DFT results

ZnCdMgO3 [P3m1], neutral O vacancy (next to 1 Mg and 3 Zn), pure-element reservoirs, 24-atom supercell | rSCAN (remark: doubtful: it includes the strain energy of another functional's geometry) | defect formation enthalpy ΔH_f: 5.0 eV
AlSc3YN5 [R3m], neutral N interstitial, pure-element reservoirs, 30-atom supercell | SevenNet-0+D3(BJ) (machine-learned potential) | defect formation enthalpy ΔH_f: 1.7 eV
BeSe [P63mc], neutral Be vacancy, under -3% of biaxial strain in the (0001) plane, 36-atom cell, Se-rich | DFT-PBEsol | defect formation enthalpy ΔH_f: 1.6 eV
ZrHf3O8 [Pmm2], neutral Zr interstitial, pure-element reservoirs, 24-atom supercell | DFT (LDA) (remark: doubtful: it includes the strain energy of another functional's geometry) | defect formation enthalpy ΔH_f: 1.7 eV
Ti3NbCN3 [R3m], neutral Ti-on-Nb antisite, 32-atom cell, from the pure elements | DFT-PBEsol | defect formation enthalpy ΔH_f: -1.1 eV
Al4N3P [P-43m], neutral N antisite on the P site, pure-element reservoirs, 64-atom supercell | optB86b-vdW (remark: doubtful: it includes the strain energy of another functional's geometry) | defect formation enthalpy ΔH_f: -3.6 eV
IrRhO4 [Cmmm], neutral Ir vacancy, pure-element reservoirs, 24-atom supercell | DFT-PBE (remark: doubtful: it includes the strain energy of another functional's geometry) | defect formation enthalpy ΔH_f: 4.0 eV
RuNiGe4 [R-3m], neutral Ru vacancy, 24-atom cell, from the pure elements | DFT-PBEsol | defect formation enthalpy ΔH_f: 0.9 eV
MoWSi4 [Cmmm], neutral W vacancy, pure-element reservoirs, 36-atom supercell | MACE-MPA-0 (machine-learned potential) | defect formation enthalpy ΔH_f: 2.9 eV
MoNiP2 [P6_3/mmc], neutral Mo antisite on the P site, pure-element reservoirs, 32-atom supercell | DFT-PBE | defect formation enthalpy ΔH_f: 3.7 eV
GaAl2As2Sb [P3m1], neutral Ga vacancy, 24-atom cell, from the pure elements | DFT-PBEsol (remark: doubtful) | defect formation enthalpy ΔH_f: 2.7 eV
Sc2GaLaO6 [R3], neutral Sc vacancy (site 1 of 2), pure-element reservoirs, 40-atom supercell | DFT-r2SCAN (remark: doubtful: it includes the strain energy of another functional's geometry) | defect formation enthalpy ΔH_f: 13.1 eV
strontium dialuminate [C2/c], neutral Al vacancy (site 2 of 2), pure-element reservoirs, 24-atom supercell | MACE-MPA-0 (machine-learned potential) | defect formation enthalpy ΔH_f: 12.6 eV
ε-dititanium nitride [P4_2/mnm], neutral Ti vacancy, N-rich limit, 24-atom supercell | PET-OMat-S (machine-learned potential) | defect formation enthalpy ΔH_f: 1.5 eV
LaB6 [Pm-3m], neutral La interstitial, 28-atom cell, B-rich | rSCAN (remark: doubtful: it includes the strain energy of another functional's geometry) | defect formation enthalpy ΔH_f: 15.6 eV
GaBP2 [R3m], neutral B vacancy, pure-element reservoirs, 28-atom supercell | PBEsol+D3(BJ) (remark: doubtful: it includes the strain energy of another functional's geometry) | defect formation enthalpy ΔH_f: 0.7 eV
TaNbC [P3m1], neutral Ta interstitial, 27-atom cell, from the pure elements | SCAN (remark: doubtful: it includes the strain energy of another functional's geometry) | defect formation enthalpy ΔH_f: 7.9 eV
Ti3NbSi4 [Pmmm], neutral Si vacancy (next to 4 Si and 8 Ti), pure-element reservoirs, 32-atom supercell | PET-OMAD-S (machine-learned potential) | defect formation enthalpy ΔH_f: 2.1 eV
hexagonal close-packed osmium, neutral interstitial O, pure-element reservoirs, 36-atom supercell | MACE-MPA-0 (machine-learned potential) | defect formation enthalpy ΔH_f: 3.2 eV
CdHgZn2S4 [P3m1], neutral Hg vacancy, 32-atom cell, from the pure elements | PET-OMat-S (machine-learned potential) | defect formation enthalpy ΔH_f: 2.1 eV
Sc2CSe [R3m], neutral Sc vacancy (7-fold site), pure-element reservoirs, 28-atom supercell | PW91 (remark: doubtful: it includes the strain energy of another functional's geometry) | defect formation enthalpy ΔH_f: 5.1 eV
Sn3C2Ge [I-4m2], neutral C vacancy, pure-element reservoirs, 30-atom supercell | DFT-PBE (remark: doubtful: it includes the strain energy of another functional's geometry) | defect formation enthalpy ΔH_f: -1.6 eV
barium titanium trisulfide [Pm], neutral Ti interstitial, pure-element reservoirs, 30-atom supercell | SevenNet-l3i5+D3(BJ) (machine-learned potential) (remark: doubtful) | defect formation enthalpy ΔH_f: -0.6 eV
TiSi4C5 [R3m], neutral Si antisite on the Ti site, pure-element reservoirs, 40-atom supercell | DFT (LDA) (remark: doubtful: it includes the strain energy of another functional's geometry) | defect formation enthalpy ΔH_f: -0.1 eV
CoFe7 [Im-3m], neutral Fe vacancy (next to 2 Co and 6 Fe), Fe-rich limit, 32-atom supercell | DFT-PBE | defect formation enthalpy ΔH_f: 2.3 eV
In3AlP4 [P-43m], neutral P interstitial, pure-element reservoirs, 32-atom supercell | DFT (LDA) (remark: doubtful: it includes the strain energy of another functional's geometry) | defect formation enthalpy ΔH_f: 2.6 eV
open-framework elemental silicon (Si24) [Cmcm], neutral Si interstitial, pure-element reservoirs, 36-atom supercell | DFT-PBE (remark: doubtful) | defect formation enthalpy ΔH_f: 2.4 eV
Mg2GeSiN4 [Pc], neutral N vacancy (site 4 of 4), pure-element reservoirs, 32-atom supercell | DFT-PBE (remark: doubtful: it includes the strain energy of another functional's geometry) | defect formation enthalpy ΔH_f: 3.9 eV
MoNbS2Se2 [P3m1], neutral interstitial O, referenced to the elemental phases, 24 atoms per supercell, biaxial ε_∥ = -0.8% in (0001) | DFT-PBE (remark: doubtful: it includes the strain energy of another functional's geometry) | defect formation enthalpy ΔH_f: -0.4 eV
Ga2AlN3 [Cm], neutral N vacancy (site 6 of 6), 36-atom cell, from the pure elements | r2SCAN+D4 (remark: doubtful: it includes the strain energy of another functional's geometry) | defect formation enthalpy ΔH_f: 5.5 eV
Sn2Ni2ZrHf [R3m], neutral Zr antisite on the Ni site (next to 1 Hf, 4 Sn and 3 Zr), pure-element reservoirs, 24-atom supercell | MACE-MPA-0 (machine-learned potential) | defect formation enthalpy ΔH_f: 5.1 eV
BiSb3SeTe5 [Cm], neutral Sb vacancy (site 3 of 3), 30-atom cell, from the pure elements | MACE-MPA-0 (machine-learned potential) (remark: doubtful: it includes the strain energy of another functional's geometry) | defect formation enthalpy ΔH_f: 1.0 eV